film of monoclinic ZrTe3(001) on tetragonal Ni3P(100)
functional: r²SCAN+rVV10
work of separation: 1.43 J/m²
minimum atom–atom distance between film and substrate: 2.42 angstrom
contact potential difference: 0.27 eV

MgAl2S4 on MoTe2
functional: r²SCAN+rVV10 with HSE06 band edges
conduction-band edge of MgAl2S4 above that of MoTe2: 0.716 eV

film of orthorhombic Y4C5(110) on monoclinic SrGeO3(10-1)
functional: r²SCAN+rVV10
remark: this method failed a lab check: work of separation
work of separation: 1.27 J/m²

film of bcc Cr(100) on chalcopyrite CuInTe2(001)
functional: r²SCAN+rVV10
remark: this method failed a lab check: work of separation
work of separation: 1.73 J/m²

film of tetragonal PbTiO3(210) on cubic LaP(100)
functional: r²SCAN+rVV10
work of separation: 1.42 J/m²
minimum atom–atom distance between film and substrate: 2.47 angstrom
interfacial dipole shift: -0.18 eV

film of trigonal BaMg2As2(0001) on hexagonal GaN(11-20)
functional: r²SCAN+rVV10
work of separation: 1.57 J/m²
minimum atom–atom distance between film and substrate: 2.00 angstrom
interfacial dipole shift: -1.60 eV

a-SiO2/mostly crystalline HfO2 interface with a 75/25 Ca/Sr mixed-oxide layer
functional: DFT (r2SCAN)
remark: a learned potential made the glass
threshold voltage shift: -0.994 V
thickness increase: 2.141 angstrom
formation energy E_f per cation (crystalline oxide reference): -0.762 eV

cubic GaN(100)/cubic ZnSe2(100) stack
functional: r²SCAN+rVV10 with HSE06 band edges
valence-band edge of GaN above that of ZnSe2: -2.59 eV
conduction-band edge of GaN above that of ZnSe2: -1.24 eV

film of amorphous Zr0.8Ta0.2O2.1 on GaN
functional: dielectric-dependent PBE0
remark: a learned potential made the glass
theoretical insulator band gap: 5.548 eV

cubic MgAl2O4(110)/tetragonal BaTiO3(110) stack
functional: r²SCAN+rVV10 with HSE06 band edges
valence-band edge of MgAl2O4 above that of BaTiO3: -0.53 eV
conduction-band edge of MgAl2O4 above that of BaTiO3: 3.45 eV

trigonal CaSb2O6(10-11) with a hexagonal Zn(0001) overlayer
functional: r²SCAN+rVV10 with HSE06 band edges
remark: this method failed a lab check: a barrier's change between two metals on one substrate
Schottky barrier height for electrons: 1.09 eV
Schottky barrier height for holes: 3.71 eV

film of orthorhombic CuTe(001) on perovskite LaLuO3(111)
functional: r²SCAN+rVV10
remark: this method failed a lab check: work of separation
work of separation: 0.45 J/m²